Simulation summary

[HSE06 ΔSCF on r2SCAN+rVV10 geometries] hydroxylated hexagonal La2O3(0001) surface at a coverage of 10.0 OH nm⁻², surface O atom (bonded to 3 La, and to Zr of the adsorbate; 0.9 Å below the adsorbate-free surface's top heavy atom) beside the adsorbed product of the step O-H* + ZrCl4 → O-ZrCl3* + HCl, at a coverage of 0.83/nm² (remark: its lab check passed, but had no case like this; one of several forms of this termination; the surface is metastable, as it has a lower form; the product may have lower forms; a little less sure, as it converged slowly): O 1s binding energy (referenced to the vacuum level of the adsorbate-free surface, calibrated to one measured line) = 533.13 eV
[r2SCAN-D4//ωB97X-D3(BJ)] the gas-phase silylation MoOF4 + SiHCl3 → MoO(SiCl3)F3 + HF (remark: not checked against measurements): ΔH_r(T = 298 K) = 116.2 kJ mol⁻¹
[r²SCAN] ordered Hf0.5Zr0.5O2 in Pc, #7, (Mg_Hf + N_O) complex, polar orthorhombic phase, Hf and Zr in alternate (001) planes, charge +2, at a 3-fold site of O, C1 symmetry, local vibrational mode: the highest of 2 (remark: its lab check passed, but had no case like this): harmonic wavenumber shift Δν for ¹⁵N-for-¹⁴N substitution at the defect's nitrogen atom = -22.8 1/cm
[r²SCAN] amorphous In-Zn oxide (In:Zn = 5:1), O atom (of a hydroxyl; neighbours In at 2.24 Å (which has 6 O), In at 2.30 Å (6 O), In at 2.32 Å (5 O); H at 0.973 Å; 0.97 Å from the defect) at interstitial H (charge -1; as a hydroxyl; nearest metals In at 2.6 Å, In at 3.0 Å, In at 3.0 Å, In at 3.3 Å and In at 3.3 Å) (remark: not checked against measurements; a learned potential made the glass; the structure isn't a minimum in HSE06; it may ionize in a larger cell; metals trap two of the electrons, and in HSE06 such forms are almost never as stable as charge +1; includes a lasting rearrangement of the glass; without the cell's charged background, about 0.2 eV higher per unit of positive charge; with the core hole its sign may differ): O 1s binding energy shift in the initial-state approximation, relative to the O mean in the pristine film = 1.14 eV, O 1s BE shift (initial state only, same atom, defective minus pristine) = 0.98 eV
[PBEsol on HSE06 geometries] wurtzite GaN in P63mc, Ca on Ga's site next to P on N's site, charge 0, spin 1/2, about C3v symmetry, nucleus: Ca with 4 N at 2.18 to 2.58 Å and 1 P at 2.61 Å, part of the defect, 2.61 Å from the atom with the most spin (remark: the isotropic part lacks core polarization): isotropic hyperfine coupling constant a_iso of ⁴³Ca = -7.59 MHz, anisotropic ⁴³Ca hyperfine constant b (A∥ = a + 2b) = -4.77 MHz
[ωB97M-V//r2SCAN+rVV10] clean (10-10) surface of GaN, reaction Ga(CH3)3(g) → Ga(CH3)2* + CH3* (dissociative adsorption; Ga(CH3)2 goes to the N atom and CH3 to the Sc atom) at two bonded surface atoms (bare Sc and bare N), 1.32 nm² surface cell (remark: not checked against measurements): adsorption energy before reaction (negative if bound) = -2.39 eV
[G0W0@ωB97X-D3(BJ)//ωB97X-D3(BJ)] gaseous IrCp(CNMe), name: (cyclopentadienyl)(methyl isocyanide)iridium (remark: not checked against measurements; a ground state's spin is unsure): ionisation energy of occupied level 7, counted from the highest, degenerate levels grouped = 9.4 eV, ionisation energy of occupied level 8, counted from the highest, degenerate levels grouped = 9.9 eV, ionisation energy of occupied level 9, counted from the highest, degenerate levels grouped = 10.3 eV, ionisation energy of occupied level 10, counted from the highest, degenerate levels grouped = 12.4 eV, ionisation energy of occupied level 11, counted from the highest, degenerate levels grouped = 12.9 eV, ionisation energy of occupied level 12, counted from the highest, degenerate levels grouped = 13.1 eV
[HSE06 on r2SCAN geometries] a-Ga-Zn-O (cation ratio Ga:Zn = 1:5), Ga atom (bonded to 4 O; 3.97 Å from the defect) at interstitial H (charge -1; as a hydroxyl; nearest metals Zn at 2.5 Å, Zn at 2.6 Å, Zn at 2.7 Å, Zn at 2.8 Å and Zn at 2.9 Å) (remark: such values missed their lab check; a learned potential made the glass; metals trap two of the electrons, and in HSE06 such forms are almost never as stable as charge +1; includes a lasting rearrangement of the glass): ⁷¹Ga quadrupole coupling constant (C_Q) = 21.1 MHz
[r2SCAN on HSE06 geometries] sinoite (Si2N2O), (Al_Si + B_Si) complex, charge -1, spin 1/2, about C1 symmetry, nucleus: Si with 1 O at 1.62 Å and 3 N at 1.70 to 1.77 Å, 1.77 Å from the atom with the most spin (remark: the isotropic part lacks core polarization): ²⁹Si isotropic hyperfine coupling constant = 30.5 MHz, ²⁹Si anisotropic HFCC A_aniso (A∥ = A_iso + 2A_aniso) = 0.43 MHz
[ωB97M-V/C-PCM//B3LYP-D4] silicon–carbon bond cleavage by the F⁻ ion in water for SiC or SiCO modeled as the cluster SiF3-C(SiH3)3, plus 3 explicit H2O, etchant conc. 1 M, proceeding associatively (remark: this method missed its lab check): G(product complex) − G(separated reactants) at 25 °C = -104.4 kJ mol⁻¹
[r²SCAN] RuSi in Pm-3m, under a constant hydrostatic tension of 2 GPa, in shear on (110) along [001], other stresses relaxed, stress and strain counted from the hydrostatic state: ε_⊥ (normal to the slip plane) at shear strain γ = 1.4% = 0.0 %, ε_⊥ (normal to the slip plane) at shear strain γ = 3.5% = 0.0 %, ε_⊥ (normal to the slip plane) at shear strain γ = 7% = 0.3 %, ε_⊥ (normal to the slip plane) at shear strain γ = 10.5% = 1.0 %
[LAK on r2SCAN geometries] a-In-Zn-O (cation ratio In:Zn = 2:1), Zn atom (bonded to 4 O; 2.51 Å from the defect) at two interstitial H from a split H2 (charge 0; as one H on metal and a hydroxyl; the metals nearest to either H are Zn at 1.8 Å, In at 2.0 Å, Zn at 2.5 Å, In at 2.6 Å and In at 2.6 Å) (remark: such values missed their lab check; a learned potential made the glass): ⁶⁷Zn quadrupole coupling constant (C_Q) = 29.9 MHz